Relaxed structures from a DFT study of these cases:
- tetrakis(dimethylamido)hafnium adsorbed on a full inhibitor layer of (dimethylamino)trimethylsilane (bound by SiMe3(NMe2) + H* → SiC3H9* + C2H7N; 3.1 per nm²) on hydroxylated monoclinic HfO2(-111), with 2.3 terminal OH and 2.3 bridging OH per nm²
- the reaction O-[C3H9Si]* + Hf(NMe2)4 → O-Hf(NMe2)3* + [C3H9Si]NMe2 (Hf(NMe2)4 = tetrakis(dimethylamido)hafnium) at a full inhibitor layer of (dimethylamino)trimethylsilane (bound by SiMe3(NMe2) + H* → SiC3H9* + C2H7N; 3.1 per nm²) on hydroxylated monoclinic HfO2(-111), with 2.3 terminal OH and 2.3 bridging OH per nm²
- the reaction O-H* + Hf(NMe2)4 → O-Hf(NMe2)3* + HNMe2 (Hf(NMe2)4 = tetrakis(dimethylamido)hafnium) at a full inhibitor layer of (dimethylamino)trimethylsilane (bound by SiMe3(NMe2) + H* → SiC3H9* + C2H7N; 3.1 per nm²) on hydroxylated monoclinic HfO2(-111), with 2.3 terminal OH and 2.3 bridging OH per nm²
- the reaction Hf(NMe2)4 → Hf(NMe2)3* + NMe2* (Hf(NMe2)4 = tetrakis(dimethylamido)hafnium) at a full inhibitor layer of (dimethylamino)trimethylsilane (bound by SiMe3(NMe2) + H* → SiC3H9* + C2H7N; 3.1 per nm²) on hydroxylated monoclinic HfO2(-111), with 2.3 terminal OH and 2.3 bridging OH per nm²
- tetrakis(dimethylamido)hafnium adsorbed on a full inhibitor layer of (dimethylamino)trimethylsilane (bound by SiMe3(NMe2) + H* → SiC3H9* + C2H7N; 3.1 per nm²), less one molecule per cell, on hydroxylated monoclinic HfO2(-111), with 2.3 terminal OH and 2.3 bridging OH per nm²
- the reaction O-H* + Hf(NMe2)4 → O-Hf(NMe2)3* + HNMe2 (Hf(NMe2)4 = tetrakis(dimethylamido)hafnium) at a full inhibitor layer of (dimethylamino)trimethylsilane (bound by SiMe3(NMe2) + H* → SiC3H9* + C2H7N; 3.1 per nm²), less one molecule per cell, on hydroxylated monoclinic HfO2(-111), with 2.3 terminal OH and 2.3 bridging OH per nm²
- the reaction O-[C3H9Si]* + Hf(NMe2)4 → O-Hf(NMe2)3* + [C3H9Si]NMe2 (Hf(NMe2)4 = tetrakis(dimethylamido)hafnium) at a full inhibitor layer of (dimethylamino)trimethylsilane (bound by SiMe3(NMe2) + H* → SiC3H9* + C2H7N; 3.1 per nm²), less one molecule per cell, on hydroxylated monoclinic HfO2(-111), with 2.3 terminal OH and 2.3 bridging OH per nm²
- the reaction Hf(NMe2)4 → Hf(NMe2)3* + NMe2* (Hf(NMe2)4 = tetrakis(dimethylamido)hafnium) at a full inhibitor layer of (dimethylamino)trimethylsilane (bound by SiMe3(NMe2) + H* → SiC3H9* + C2H7N; 3.1 per nm²), less one molecule per cell, on hydroxylated monoclinic HfO2(-111), with 2.3 terminal OH and 2.3 bridging OH per nm²

They can include metastable forms and reference structures, such as a clean host or a free molecule. Learned potentials proposed many of the starting structures, and made any amorphous part.

A slab (C17H60Hf37N4O78Si3), relaxed in r2SCAN+rVV10 with the first 45 atoms held:
199
Lattice="11.8704 0 0 -4.9449 11.0328 0 0 0 32.5" pbc="T T F"
H 5.751 0.775 6.004
H 0.148 4.439 6
H 6.411 8.122 6.001
O 6.536 0.742 6.556
O 0.933 4.409 6.553
O 7.196 8.091 6.554
H 7.313 2.317 6.789
H 1.708 5.995 6.787
H -3.897 9.674 6.787
O 7.827 3.063 7.194
O 2.221 6.74 7.193
O -3.384 10.418 7.194
O 10.59 0.437 7.717
O 4.985 4.115 7.717
O -0.62 7.793 7.717
O 4.18 0.523 7.891
O -1.425 4.201 7.891
O 4.84 7.878 7.891
O 1.743 1.992 8.309
Hf 9.5 2.307 8.263
O 8.008 5.67 8.308
Hf 3.895 5.984 8.263
O 2.403 9.348 8.307
Hf -1.71 9.662 8.263
Hf 6.26 0.164 8.485
O 8.253 0.694 8.528
Hf 3.756 2.563 8.468
Hf 0.655 3.841 8.484
O 2.648 4.372 8.528
Hf -1.849 6.241 8.467
Hf 6.92 7.519 8.484
O -2.957 8.05 8.527
Hf 4.416 9.918 8.467
Hf 0.508 0.409 8.787
Hf 6.774 4.087 8.787
Hf 1.168 7.764 8.787
O 5.817 2.115 9.188
O 0.213 5.793 9.187
O 6.478 9.47 9.187
O -0.555 2.245 9.378
O 5.71 5.923 9.378
O 0.105 9.6 9.378
O 8.502 3.201 9.729
O 2.897 6.879 9.728
O -2.708 10.556 9.728
O 3.701 2.77 10.436
O -1.903 6.448 10.435
O 4.359 10.128 10.436
O 6.615 0.15 10.788
O 1.01 3.829 10.789
O 7.275 7.505 10.786
O 0.204 0.299 10.939
O 6.47 3.976 10.94
O 0.867 7.655 10.94
Hf 5.493 1.978 11.299
Hf -0.113 5.654 11.297
Hf 6.15 9.334 11.296
Hf -0.268 2.28 11.549
Hf 5.999 5.956 11.544
Hf 0.393 9.635 11.548
O 4.224 0.413 11.615
O -1.382 4.091 11.612
O 4.883 7.77 11.608
O 9.627 1.68 11.681
O 4.022 5.359 11.683
Hf 2.907 7.173 11.749
O -1.582 9.035 11.68
Hf -2.699 10.848 11.749
Hf 8.512 3.49 11.752
Hf 8.36 0.12 11.995
Hf 2.759 3.795 11.991
Hf -2.848 7.474 11.987
O 1.77 1.792 12.348
O 8.041 5.468 12.348
O 2.433 9.151 12.351
O 7.237 1.95 12.51
O 1.632 5.629 12.511
O -3.974 9.306 12.504
O 4.551 2.996 12.856
O -1.051 6.679 12.851
O 5.207 10.358 12.852
O -0.27 2.558 13.577
O 6.005 6.241 13.567
O 0.397 9.911 13.577
O 8.802 3.526 13.927
O 3.191 7.215 13.915
O -2.414 10.877 13.914
O 2.418 3.654 14.086
O -3.188 7.334 14.082
O 3.075 11.011 14.1
Hf 1.468 1.676 14.492
Hf 7.736 5.359 14.493
Hf 2.133 9.035 14.502
O 6.263 8.743 14.745
O 5.609 1.388 14.779
Hf 7.601 1.929 14.825
Hf 4.497 3.209 14.82
O -0.001 5.064 14.767
Hf 1.995 5.602 14.799
Hf -1.107 6.889 14.814
Hf -3.613 9.277 14.802
Hf 5.158 10.563 14.817
O 0.252 0.087 15.022
O 6.514 3.775 15.005
Hf 5.002 7.153 15.031
O 0.915 7.445 15.032
Hf -0.609 10.829 15.037
Hf -1.263 3.473 15.053
O 9.697 1.554 15.331
O 4.09 5.252 15.307
O -1.517 8.917 15.322
O 3.256 1.654 15.538
O -2.348 5.352 15.546
O 3.92 9.015 15.564
O 0.442 2.697 16.103
O 6.684 6.381 16.107
O 1.087 10.063 16.114
H 0.96 3.446 16.481
H 7.201 7.128 16.491
H 1.597 10.794 16.521
O 1.842 5.002 16.731
O -3.807 8.709 16.737
O 7.432 1.472 16.789
H 4.983 3.978 17.372
H 8.953 3.983 17.501
H -0.815 7.572 17.543
H -1.071 10.379 17.539
H 10.439 2.966 17.588
H 2.331 0.245 17.711
H 10.477 0.305 17.669
H 3.749 2.708 17.702
H 4.657 6.641 17.797
H 3.083 7.486 17.778
H 4.146 10.238 17.874
C 9.455 3.169 18.033
C 4.138 3.685 18.009
H -2.115 6.451 18.034
Si 8.403 1.607 18.104
Si 2.803 5.009 18.059
Si -2.906 8.822 18.103
C -2 10.469 18.119
C 9.556 0.126 18.238
C 3.654 6.677 18.242
C -1.658 7.425 18.229
H 1 8.51 18.692
H 0.679 10.236 18.871
H 4.563 3.548 19.007
H 9.669 3.552 19.035
H -1.681 10.773 19.121
H -1.228 7.4 19.236
H 2.291 9.591 19.228
H 3.801 6.956 19.289
C 1.211 9.394 19.31
H 4.913 10.979 19.274
H 1.262 3.624 19.389
C 1.674 4.632 19.502
H 0.829 5.325 19.522
H 7.249 7.762 19.53
C 7.341 1.77 19.634
H 6.772 2.703 19.589
C 7.804 8.705 19.561
H 7.074 9.518 19.55
H 6.627 0.954 19.753
H 2.063 1.384 20.32
H 7.962 1.807 20.534
H 2.182 4.674 20.469
H -3.519 8.742 20.508
N 0.812 9.198 20.681
H 4.175 2.591 20.839
H 1.342 7.142 20.778
H -3.226 10.911 21.182
C 2.207 0.85 21.272
C 1.535 8.093 21.292
H 2.623 8.264 21.285
N 3.612 0.698 21.589
H -1.093 6.926 21.717
C 4.245 1.992 21.757
H -2.847 6.98 21.943
H 1.678 1.428 22.046
H 5.304 1.884 22.004
Hf -0.369 10.006 22.116
H 1.243 7.96 22.344
C -1.882 7.24 22.404
H 2.589 10.645 22.475
H 3.769 2.575 22.562
N -1.785 8.655 22.681
H -3.831 8.921 23.162
H -1.79 6.638 23.321
C 2.281 10.768 23.516
C -2.829 9.1 23.583
N 0.864 10.512 23.663
H 7.487 0.761 23.821
H -2.749 10.176 23.773
H 2.888 10.085 24.131
H -2.784 8.585 24.554
C 0.433 10.663 25.035
H -0.638 10.462 25.132
H 5.559 0.649 25.409
H 0.959 9.971 25.71

A slab (C17H60Hf37N4O78Si3), relaxed in r2SCAN+rVV10 with the first 45 atoms held:
199
Lattice="11.8704 0 0 -4.9449 11.0328 0 0 0 32.5" pbc="T T F"
H 5.751 0.775 6.004
H 0.148 4.439 6
H 6.411 8.122 6.001
O 6.536 0.742 6.556
O 0.933 4.409 6.553
O 7.196 8.091 6.554
H 7.313 2.317 6.789
H 1.708 5.995 6.787
H -3.897 9.674 6.787
O 7.827 3.063 7.194
O 2.221 6.74 7.193
O -3.384 10.418 7.194
O 10.59 0.437 7.717
O 4.985 4.115 7.717
O -0.62 7.793 7.717
O 4.18 0.523 7.891
O -1.425 4.201 7.891
O 4.84 7.878 7.891
O 1.743 1.992 8.309
Hf 9.5 2.307 8.263
O 8.008 5.67 8.308
Hf 3.895 5.984 8.263
O 2.403 9.348 8.307
Hf -1.71 9.662 8.263
Hf 6.26 0.164 8.485
O 8.253 0.694 8.528
Hf 3.756 2.563 8.468
Hf 0.655 3.841 8.484
O 2.648 4.372 8.528
Hf -1.849 6.241 8.467
Hf 6.92 7.519 8.484
O -2.957 8.05 8.527
Hf 4.416 9.918 8.467
Hf 0.508 0.409 8.787
Hf 6.774 4.087 8.787
Hf 1.168 7.764 8.787
O 5.817 2.115 9.188
O 0.213 5.793 9.187
O 6.478 9.47 9.187
O -0.555 2.245 9.378
O 5.71 5.923 9.378
O 0.105 9.6 9.378
O 8.502 3.201 9.729
O 2.897 6.879 9.728
O -2.708 10.556 9.728
O 3.707 2.783 10.436
O -1.904 6.467 10.437
O 4.367 10.137 10.432
O 6.618 0.151 10.79
O 1.014 3.831 10.785
O 7.282 7.507 10.788
O 0.206 0.3 10.946
O 6.475 3.979 10.942
O 0.863 7.656 10.941
Hf 5.492 1.978 11.299
Hf -0.12 5.661 11.297
Hf 6.159 9.33 11.295
Hf -0.261 2.284 11.542
Hf 6.002 5.963 11.536
O 4.222 0.416 11.597
O -1.388 4.092 11.584
O 4.882 7.765 11.58
Hf 0.39 9.639 11.552
O 9.637 1.674 11.708
Hf 8.515 3.491 11.747
O 4.031 5.359 11.691
Hf 2.906 7.169 11.745
O -1.581 9.038 11.694
Hf -2.699 10.844 11.755
Hf 8.362 0.112 11.99
Hf 2.759 3.803 11.99
Hf -2.852 7.483 12.015
O 1.789 1.799 12.342
O 8.045 5.475 12.348
O 2.431 9.147 12.343
O 7.237 1.949 12.512
O 1.63 5.629 12.503
O -3.973 9.306 12.514
O 4.555 2.996 12.863
O -1.072 6.667 12.861
O 5.179 10.282 12.859
O -0.233 2.631 13.549
O 6.033 6.297 13.559
O 0.399 9.941 13.578
O 8.801 3.535 13.908
O 3.217 7.189 13.902
O -2.37 10.894 13.928
O 2.438 3.676 14.099
O -3.192 7.348 14.139
O 3.087 11.016 14.093
Hf 1.494 1.699 14.472
Hf 7.763 5.367 14.481
Hf 2.142 9.033 14.478
O 0.207 0.156 14.769
O 5.612 1.392 14.794
Hf 7.609 1.928 14.81
Hf 4.508 3.212 14.828
O 0.007 5.074 14.771
Hf 2.007 5.616 14.816
Hf -1.107 6.885 14.831
Hf 5.162 10.568 14.813
O 6.314 8.759 14.929
Hf -3.587 9.351 14.865
Hf -1.254 3.481 15.021
O 6.533 3.775 15.032
Hf 5.011 7.157 15.025
O 0.923 7.454 14.966
Hf -0.591 10.821 15.077
O 9.708 1.573 15.319
O -1.488 8.889 15.335
O 4.102 5.251 15.374
O 3.916 8.985 15.532
O 3.265 1.679 15.572
O -2.348 5.313 15.563
O 0.438 2.704 16.099
O 6.658 6.314 16.112
O 1.134 10.038 16.097
H 0.963 3.417 16.513
H 1.638 10.784 16.493
H 6.431 5.622 16.744
O 7.451 1.385 16.755
O 1.772 5.226 16.777
O -3.606 9.749 16.794
H -0.381 7.55 17.257
H 10.449 0.001 17.461
H -1.182 5.971 17.594
H 3.882 0.369 17.66
H 4.082 9.969 17.688
H 10.402 2.744 17.783
H 8.924 3.749 17.817
H 3.845 3.904 17.826
H 2.454 8.055 17.773
H -0.68 9.658 17.823
H 5.252 2.792 17.853
C -0.432 6.691 17.94
H 0.832 1.362 18.02
Si 8.397 1.316 18.093
C 4.597 10.859 18.056
Si 1.271 5.932 18.161
C -1.255 10.485 18.24
C 9.426 2.883 18.263
Si -3.104 10.153 18.288
H 5.319 5.782 18.38
C 4.473 3.273 18.479
H 6.757 4.721 18.477
C 2.438 7.328 18.593
H 3.46 6.974 18.758
C 1.035 0.709 18.873
H 3.839 2.475 18.874
H -0.803 7.099 18.885
C 5.889 5.11 19.044
H -3.066 7.811 19.101
H 4.951 10.626 19.065
H 0.495 3.823 19.19
H -0.853 10.695 19.235
H 9.627 3.137 19.308
H 6.586 0.247 19.365
H 0.093 0.539 19.397
C 1.164 4.632 19.499
H 2.126 7.865 19.494
H 7.277 8.606 19.487
C -3.509 8.747 19.451
C 7.25 1.097 19.551
H 1.695 1.256 19.552
N 5.06 4.045 19.553
H 6.629 1.985 19.703
H 2.138 4.183 19.714
H 6.288 5.734 19.852
H 0.769 5.045 20.431
H 7.792 0.906 20.48
H -3.161 8.933 20.471
H 7.883 4.432 21.131
H 3.026 5.941 21.082
H 3.055 0.646 21.195
H 4.773 1.014 21.41
H 3.947 7.409 21.43
H 8.641 2.887 21.537
Hf 4.959 3.816 21.597
C 3.779 1.132 21.865
C 8.008 3.696 21.933
C 3.569 6.472 21.869
H 1.367 2.354 21.969
N 3.469 2.533 22.073
N 6.729 3.203 22.391
N 4.641 5.654 22.397
C 2.154 2.734 22.637
H 2.841 6.745 22.649
H 8.57 4.183 22.745
H 3.784 0.567 22.81
H 1.972 3.799 22.8
H 5.841 7.281 23.02
H 7.44 1.319 23.051
C 6.879 2.195 23.417
C 5.4 6.35 23.412
H 2.044 2.22 23.603
H 5.902 1.846 23.761
H 6.21 5.718 23.781
H 7.421 2.586 24.291
H 4.768 6.63 24.268

A slab (C9H36Hf36O78Si3), relaxed in r2SCAN+rVV10 with the first 45 atoms held:
162
Lattice="11.8704 0 0 -4.9449 11.0328 0 0 0 27.5" pbc="T T F"
H 5.751 0.775 6.004
H 0.148 4.439 6
H 6.411 8.122 6.001
O 6.536 0.742 6.556
O 0.933 4.409 6.553
O 7.196 8.091 6.554
H 7.313 2.317 6.789
H 1.708 5.995 6.787
H -3.897 9.674 6.787
O 7.827 3.063 7.194
O 2.221 6.74 7.193
O -3.384 10.418 7.194
O 10.59 0.437 7.717
O 4.985 4.115 7.717
O -0.62 7.793 7.717
O 4.18 0.523 7.891
O -1.425 4.201 7.891
O 4.84 7.878 7.891
O 1.743 1.992 8.309
Hf 9.5 2.307 8.263
O 8.008 5.67 8.308
Hf 3.895 5.984 8.263
O 2.403 9.348 8.307
Hf -1.71 9.662 8.263
Hf 6.26 0.164 8.485
O 8.253 0.694 8.528
Hf 3.756 2.563 8.468
Hf 0.655 3.841 8.484
O 2.648 4.372 8.528
Hf -1.849 6.241 8.467
Hf 6.92 7.519 8.484
O -2.957 8.05 8.527
Hf 4.416 9.918 8.467
Hf 0.508 0.409 8.787
Hf 6.774 4.087 8.787
Hf 1.168 7.764 8.787
O 5.817 2.115 9.188
O 0.213 5.793 9.187
O 6.478 9.47 9.187
O -0.555 2.245 9.378
O 5.71 5.923 9.378
O 0.105 9.6 9.378
O 8.502 3.201 9.728
O 2.897 6.879 9.728
O -2.708 10.556 9.728
O 3.706 2.78 10.434
O -1.906 6.466 10.438
O 4.367 10.137 10.432
O 6.618 0.148 10.79
O 1.011 3.831 10.784
O 7.282 7.505 10.789
O 0.204 0.298 10.947
O 6.476 3.981 10.941
O 0.862 7.656 10.94
Hf 5.493 1.976 11.296
Hf -0.121 5.662 11.297
Hf 6.158 9.329 11.294
Hf -0.262 2.283 11.544
Hf 6.002 5.963 11.54
O 4.222 0.415 11.598
O -1.389 4.092 11.586
O 4.881 7.764 11.579
Hf 0.389 9.637 11.553
O 9.637 1.673 11.712
Hf 8.514 3.492 11.748
O 4.031 5.36 11.693
Hf 2.907 7.17 11.745
O -1.583 9.038 11.692
Hf -2.7 10.844 11.754
Hf 8.362 0.111 11.99
Hf 2.757 3.804 11.983
Hf -2.853 7.483 12.017
O 1.787 1.799 12.342
O 2.43 9.145 12.346
O 8.044 5.474 12.356
O 7.237 1.951 12.508
O 1.63 5.631 12.5
O -3.974 9.304 12.516
O 4.555 2.999 12.848
O -1.071 6.671 12.86
O 5.174 10.271 12.86
O -0.236 2.629 13.552
O 6.038 6.309 13.566
O 0.396 9.929 13.582
O 8.802 3.538 13.915
O 3.22 7.189 13.907
O -2.366 10.894 13.926
O 2.439 3.674 14.089
O -3.192 7.348 14.144
O 3.084 11.017 14.093
Hf 1.492 1.698 14.474
Hf 7.765 5.37 14.488
Hf 2.142 9.031 14.482
O 0.204 0.154 14.747
O 5.61 1.389 14.775
Hf 7.607 1.929 14.808
Hf 4.506 3.21 14.808
O 0.006 5.071 14.763
Hf 2.008 5.61 14.814
Hf -1.103 6.885 14.828
Hf 5.162 10.569 14.811
Hf -3.582 9.356 14.866
Hf -1.252 3.48 15.028
O 6.526 3.778 15.025
Hf 5.01 7.159 15.034
O 0.927 7.449 14.983
O 6.322 8.757 14.961
Hf -0.591 10.821 15.076
O 9.705 1.565 15.325
O -1.484 8.883 15.343
O 4.105 5.245 15.376
O 3.917 8.993 15.538
O 3.27 1.682 15.569
O -2.343 5.32 15.57
O 0.439 2.698 16.099
O 6.633 6.288 16.144
O 1.136 10.045 16.098
H 0.964 3.416 16.509
H 1.637 10.788 16.498
H 6.363 5.554 16.708
O 7.422 1.438 16.757
O 1.773 5.182 16.762
O -3.571 9.818 16.779
H -0.344 7.486 17.359
H 10.322 0.011 17.579
H 3.916 0.407 17.744
H 10.368 2.787 17.736
H 2.518 8.055 17.739
H 8.921 3.838 17.805
H -1.086 5.904 17.767
H 3.921 10.043 17.819
H -0.627 9.698 17.862
Si 8.328 1.423 18.122
C -0.334 6.642 18.063
H 1.039 1.428 18.197
C 9.409 2.958 18.239
Si 1.388 5.902 18.176
C 4.462 10.923 18.174
Si -3.071 10.142 18.295
C -1.228 10.503 18.286
H 3.63 6.921 18.528
C 2.598 7.286 18.514
C 1.054 0.649 18.964
H -0.656 7.058 19.022
H -3.01 7.759 18.953
H 4.794 10.706 19.194
H 0.026 0.477 19.284
H 9.649 3.208 19.276
H 0.731 3.803 19.318
H -0.862 10.681 19.302
H 7.333 8.511 19.413
C -3.455 8.666 19.37
H 6.552 0.448 19.527
H 6.452 2.208 19.542
C 1.428 4.619 19.529
H 2.41 7.775 19.474
C 7.147 1.365 19.567
H 2.425 4.18 19.619
H 1.61 1.035 19.824
H -3.093 8.787 20.394
H 7.668 1.385 20.527
H 1.16 5.043 20.499

A slab (C17H60Hf37N4O78Si3), relaxed in r2SCAN+rVV10 with the first 45 atoms held:
199
Lattice="11.8704 0 0 -4.9449 11.0328 0 0 0 32.5" pbc="T T F"
H 5.751 0.775 6.004
H 0.148 4.439 6
H 6.411 8.122 6.001
O 6.536 0.742 6.556
O 0.933 4.409 6.553
O 7.196 8.091 6.554
H 7.313 2.317 6.789
H 1.708 5.995 6.787
H -3.897 9.674 6.787
O 7.827 3.063 7.194
O 2.221 6.74 7.193
O -3.384 10.418 7.194
O 10.59 0.437 7.717
O 4.985 4.115 7.717
O -0.62 7.793 7.717
O 4.18 0.523 7.891
O -1.425 4.201 7.891
O 4.84 7.878 7.891
O 1.743 1.992 8.309
Hf 9.5 2.307 8.263
O 8.008 5.67 8.308
Hf 3.895 5.984 8.263
O 2.403 9.348 8.307
Hf -1.71 9.662 8.263
Hf 6.26 0.164 8.485
O 8.253 0.694 8.528
Hf 3.756 2.563 8.468
Hf 0.655 3.841 8.484
O 2.648 4.372 8.528
Hf -1.849 6.241 8.467
Hf 6.92 7.519 8.484
O -2.957 8.05 8.527
Hf 4.416 9.918 8.467
Hf 0.508 0.409 8.787
Hf 6.774 4.087 8.787
Hf 1.168 7.764 8.787
O 5.817 2.115 9.188
O 0.213 5.793 9.187
O 6.478 9.47 9.187
O -0.555 2.245 9.378
O 5.71 5.923 9.378
O 0.105 9.6 9.378
O 8.502 3.201 9.729
O 2.897 6.879 9.728
O -2.708 10.556 9.728
O 3.701 2.788 10.438
O -1.89 6.48 10.435
O 4.364 10.127 10.424
O 6.619 0.14 10.78
O 1.021 3.847 10.787
O 7.276 7.51 10.793
O 0.209 0.307 10.938
O 6.463 3.98 10.95
O 0.871 7.644 10.951
Hf 5.485 1.978 11.294
Hf -0.113 5.661 11.297
Hf 6.161 9.324 11.284
Hf -0.273 2.295 11.512
O -1.401 4.099 11.541
Hf 0.396 9.627 11.54
O 4.223 0.405 11.578
Hf 5.996 5.967 11.584
O 4.878 7.764 11.604
O 9.634 1.692 11.705
O 4.015 5.341 11.676
O -1.568 9.026 11.708
Hf -2.694 10.836 11.744
Hf 8.492 3.522 11.756
Hf 2.92 7.14 11.769
Hf 8.365 0.131 11.96
Hf 2.753 3.804 12.006
Hf -2.856 7.47 12.011
O 1.796 1.801 12.33
O 8.021 5.51 12.34
O 2.461 9.117 12.353
O 7.22 1.95 12.499
O -3.973 9.31 12.505
O 1.622 5.626 12.575
O 5.203 10.328 12.812
O 4.518 2.947 12.875
O -1.072 6.598 12.875
O -0.166 2.748 13.501
O 5.905 6.211 13.609
O 0.435 9.97 13.553
O 8.803 3.51 13.871
O -2.371 10.887 13.899
O 8.038 0.023 14.046
O 3.263 7.113 14.03
O 2.464 3.722 14.147
O -3.174 7.388 14.122
Hf 1.513 1.713 14.426
Hf 7.657 5.418 14.529
Hf 2.178 9.031 14.455
Hf 5.178 10.626 14.746
O 0.245 0.179 14.79
Hf 7.631 1.931 14.79
Hf 4.514 3.164 14.844
Hf -1.12 6.895 14.832
O 5.635 1.381 14.885
O 6.505 3.733 14.903
Hf 2.014 5.645 14.914
O 0.923 7.469 14.903
O 6.325 8.82 14.899
Hf -3.57 9.358 14.86
Hf -1.272 3.501 14.95
O 0.084 5.092 15.029
Hf -0.579 10.803 15.039
O 9.73 1.62 15.277
Hf 5.107 7.233 15.258
O -1.486 8.914 15.311
O 3.95 9.109 15.437
O 3.265 1.625 15.52
O -2.347 5.285 15.484
O 3.98 5.093 15.779
O 6.745 6.327 16.021
O 0.345 2.601 16.068
O 1.142 10.008 16.08
H 1.647 10.755 16.466
H 0.107 1.834 16.601
O 7.572 1.343 16.782
O -3.608 9.667 16.849
H -0.29 7.693 16.852
H -1.422 6.225 17.008
H 6.021 3.284 17.109
H 4.995 10.336 17.063
O 1.889 5.746 17.271
H 10.775 0.835 17.44
H 7.658 3.893 17.376
H 2.526 7.935 17.4
H 6.12 8.824 17.397
H 1.91 3.337 17.498
C -0.727 6.919 17.489
H 6.463 5.689 17.579
N 4.577 7.348 17.57
H 3.842 0.212 17.68
H 2.534 1.723 17.685
H 3.62 9.246 17.694
C 10.02 0.127 17.771
C 6.677 3.746 17.832
H -0.603 9.546 17.79
C 3.431 8.209 17.937
Hf 3.847 5.273 18.019
Si 8.423 1.023 18.139
H 6.631 7.361 18.135
C 5.786 8.027 18.059
C 2.48 2.7 18.172
H -1.313 7.463 18.219
N 6.139 5.017 18.303
C -1.219 10.314 18.251
H -0.197 3.717 18.394
Si 0.65 6.058 18.364
Si -3.02 9.808 18.36
N 3.785 3.26 18.455
H 9.463 3.278 18.511
H 6.772 3.063 18.663
H 5.448 10.697 18.682
H -3.188 7.323 18.812
H 1.774 10.342 18.798
H 0.658 0.91 18.934
H 5.072 1.628 18.881
H 3.223 8.151 19.007
H 5.612 8.487 19.04
C 9.117 2.457 19.139
H 1.899 2.578 19.095
C -0.025 4.505 19.127
H -0.797 10.525 19.237
C 7.365 0.02 19.317
C 1.018 0.018 19.441
C 4.501 2.415 19.383
C -3.141 8.238 19.399
H 1.005 8.297 19.417
H 7.841 5.272 19.542
H -0.988 4.768 19.577
C 6.749 5.336 19.601
H 9.994 2.083 19.678
C 0.919 7.267 19.766
H 6.725 0.674 19.913
H 8.435 2.874 19.88
H 0.6 4.099 19.921
H 6.475 6.333 19.926
H 7.093 10.578 19.936
H 5.189 2.995 20.001
H 7.839 8.272 20.029
H 3.046 10.489 20.014
H 3.803 1.914 20.069
N 3.654 5.655 20.083
H -2.28 8.165 20.07
H 1.701 0.349 20.231
H -0.011 7.205 20.344
H 4.655 7.509 20.273
H 6.397 4.628 20.352
H 1.741 7.05 20.437
H 2.667 3.838 20.531
C 4.149 6.763 20.876
C 3.062 4.72 21.026
H 3.351 7.277 21.437
H 2.238 5.189 21.59
H 4.864 6.407 21.635
H 3.798 4.387 21.776
